{"compound": "rhombohedral platinum sulfide (PtS₂)", "space_group": "R-3m", "method": "DFT-HSE06", "computed least direct gap [eV]": 2.03, "computed band gap with spin-orbit coupling [eV]": 1.84, "expt.": "PtS2 (P-3m1): band gap = 0.95 eV"}